Computed values

HSE06 predicts that Sr2LuCrO6 (C2/m) has a calculated smallest direct band-gap energy E_g,dir of 1.76 eV.
HSE06 predicts that monoclinic erbium nickelate (remark: 4f levels left out) has a calculated smallest direct band-gap energy E_g,dir of 1.35 eV.
HSE06 gives Li6Sr3Nb2O11 (Pmma) a calculated smallest direct band-gap energy E_g,dir of 5.28 eV and a calculated band gap in the presence of spin-orbit coupling of 5.20 eV.
HSE06 gives YGe2TaO8 (I-4m2) a calculated smallest direct band-gap energy E_g,dir of 5.65 eV, a calculated band gap in the presence of spin-orbit coupling of 5.34 eV and a calculated smallest direct gap including spin–orbit coupling (SOC) of 5.56 eV.
HSE06 predicts that Ba2Sr2Sb2O (I4/mmm) has a calculated smallest direct band-gap energy E_g,dir of 1.07 eV, a calculated band gap in the presence of spin-orbit coupling of 0.84 eV and a calculated smallest direct gap including spin–orbit coupling (SOC) of 0.84 eV.
HSE06 predicts that FrCuMgSe2 (Cmme) has a calculated smallest direct band-gap energy E_g,dir of 3.26 eV, a calculated band gap in the presence of spin-orbit coupling of 3.24 eV and a calculated smallest direct gap including spin–orbit coupling (SOC) of 3.24 eV.
HSE06 predicts that C11H11NO5Zn (P-1) has a calculated smallest direct band-gap energy E_g,dir of 4.48 eV and a calculated band gap in the presence of spin-orbit coupling of 4.45 eV.
r2SCAN+U predicts that CsCdUBr6 (P312) has a calculated smallest direct band-gap energy E_g,dir of 1.63 eV and a calculated band gap in the presence of spin-orbit coupling of 1.37 eV.